* tetragonal Fe7CoPdNi5 (#99): MACE-MPA-0 (machine-learned potential) bulk modulus 165 GPa
* ZrCrN2 (P4/mmm): PBE volume 10.9 Å³/atom
* bismuth sulfide, 2D form: SCAN computed band gap 1.28 eV
* trigonal Zn2SSe (#156), ε_biax = +3% in the (0001) plane: PBEsol static dielectric constant 10.1
* orthorhombic FeNiB2 (#38): LDA density of states within about 0.2 eV of the Fermi level 0.441 states/eV per atom, mean Fermi velocity 3.136 10⁵ m/s, spin polarisation near the Fermi level 6.14 %, largest spin moment on one atom 1.074 μB
* Al2AsSb (P3m1), +1.5% uniaxial strain along [1-100]: PET-OMat-S (machine-learned potential) volume 27.0 Å³/atom
* trigonal NbMoSe2S2 (#156), uniaxial [1-100] strain of -1.5%: SCAN density of states within about 0.2 eV of the Fermi level 0.447 states/eV per atom
* monoclinic LuVMn6O12 (#12): PBE+U computed gap between filled and empty bands at the mesh's k-points, which can be wider than the band gap (0 if under 0.1 eV) 0.37 eV
* L12 Fe3Pt (Pm-3m), -2% uniaxial strain along [001]: MEAM (force field) energy relative to the unstrained cell 1.119 meV/atom, uniaxial stress, positive in tension -1.317 GPa
* tetragonal La2FeScO6 (#123), at 20 gigapascals: HSE06 magnetic moment 0.20 μB/atom
* La2FeMnO6 (Fm-3m): LDA lowest optical phonon at the zone centre (negative if imaginary) -125.0 cm⁻¹
* orthorhombic silver tetrafluoroborate (#63): HSE06 computed smallest direct gap 5.356 eV
* rhombohedral HfZrN2 (#166), ε_biax = -0.75% in the (0001) plane: PBEsol lattice constant a 3.168 Å, lattice constant c 15.84 Å, density 10.77 g/cm³, mean distance to the nearest neighbour 2.239 Å, shortest distance from N to its first shell of neighbours 2.223 Å, longest distance from N to its first shell of neighbours 2.289 Å
* orthorhombic silicon disulfide: LDA computed smallest direct gap 2.810 eV
* hexagonal Lu3Sc5Se (#189): r2SCAN formation energy -0.41 eV/atom
* InSbSeTe2, 2D form, at the lattice parameters of BiSbSeTe2: PBEsol computed smallest direct gap 0.891 eV
* orthorhombic Zr2TaMoSi4 (#25), at the lattice parameters of Ti2TaMoSi4: AM05 density of states within about 0.2 eV of the Fermi level 0.423 states/eV per atom
* Li2ZrMoO4 (P-6m2), -1.5% biaxial strain in the (0001) plane: PBEsol (remark: doubtful) strain normal to the (0001) plane 0.817 %
* Mo6AlPt (Pm-3): r2SCAN density of states within about 0.2 eV of the Fermi level 0.554 states/eV per atom
* AlB2-type tantalum diboride (#191), +1.5% (0001) biaxial strain, out-of-plane dimension fixed: PBE computed band gap 0.00 eV [observed: unstrained TaB2 (P6/mmm): band gap = 0 eV (metallic, no gap)]
* TiNbO4 (I-4m2), +3.38% shear strain between [100] and [001]: SCAN density of states within about 0.2 eV of the Fermi level 0.418 states/eV per atom, spin polarisation near the Fermi level 75.53 %, largest spin moment on one atom 0.480 μB
* orthorhombic B2NP (#35), at 2 gigapascals: MACE-MPA-0+D3(BJ) (machine-learned potential) (remark: doubtful: it relaxed to a cell whose proportions differ from the given one's by over 8%) volume 11.0 Å³/atom
* trigonal GaAl2As3 (#156): revPBE computed smallest direct gap 1.184 eV
* wurtzite beryllium telluride, ε_biax = -0.75% in the (0001) plane: PBE volume 22.4 Å³/atom